Simulation summary

formula; symmetry; system; method; remark; result
CaH2P2O7 (112); C2/c; top layer H, then O, O, O and H; r2SCAN meta-GGA; -; "position of filled surface states above the valence band edge 0.39 eV; bulk CBM minus lowest unoccupied surface-state energy 0.15 eV; mean of the two principal surface stresses (tension positive) 0.3 N/m"
chromium gallium nitride Cr3GaN; P-4m2; (100) face, top layer CrGa, then Cr2N; r2SCAN meta-GGA; -; workfunction 4.32 eV
indium gallium oxide In7GaO12; C2/c; magnesium on the gallium site; HSE06 hybrid DFT; further charges may be stable; "ε(+/0) − E_v 0.37 eV; E_c − ε(+/0) 2.29 eV; ε(0/-) − E_v 0.61 eV; E_c − ε(0/-) 2.04 eV"
Bi6MgO8(SO4)2; C2; antisite magnesium on the bismuth sublattice, 4c site (0.02, 0, 0.69); r2SCAN with HSE06 band edges; further charges may be stable; "ε(0/-) − E_v 1.16 eV; E_c − ε(0/-) 3.14 eV"
YZnPO; R-3m; -; r2SCAN meta-GGA; -; mean atomic volume 16.4 A^3/atom
Hf3Cu4Si2; P-62m; dilute Nb solute; r2SCAN meta-GGA; it replaces Hf; "solution energy E_sol at solute saturation 0.46 eV; ΔV -3.2 Å³ per solute atom"
orthorhombic Si2N2O; -; hydrogen hopping between interstitial positions, q=-1; CCSD(T) embedded in RPA+; this method missed its lab check; migration barrier along [0 1 0] 0.95 eV
lithium scandium iodide LiSc2I6; P-1; -; r2SCAN+rVV10; -; "exfoliation energy (E_exf) 12.3 meV/Å²; per-atom exfoliation energy 61 meV/atom; E_exf (lower-energy stacking) 12.7 meV/Å²"